First-principles data

Q: What does DFT (r2SCAN) give for indium on the gallium sublattice at the Ga-core Lomer dislocation in cubic GaP (F-43m, No. 216) (Burgers vector 1/2⟨110⟩, line along ⟨110⟩, glide plane (001), core structure: 5/7 ring, one defect per 15.4 Å of line) (remark: the crystal between the cell's cores is strongly sheared)?
A: The distance from In to its nearest atom (at the core, charge 0) is 2.57 Å, the Löwdin charge of In (at the core, charge 0) is 0.32 e, the distance of its best site from the core's centre (charge 0) is 3.9 Å and the excess Voronoi volume of its best site in the clean core (charge 0) is 11.0 %.

Q: What does DFT (r2SCAN) give for indium on the silicon sublattice at the Si core of a vacancy-type Frank partial in hexagonal SiC (P6$_{3}$mc, No. 186) (polytype 4H, Burgers vector b = 1/4[0001], line sense ⟨11-20⟩, fault lying in (0001), best core structure located, defects 12.3 Å apart along the core)?
A: The distance from In to its nearest atom (in the bulk, charge -1) is 2.12 Å and the Löwdin charge of In (in the bulk, charge -1) is 0.66 e.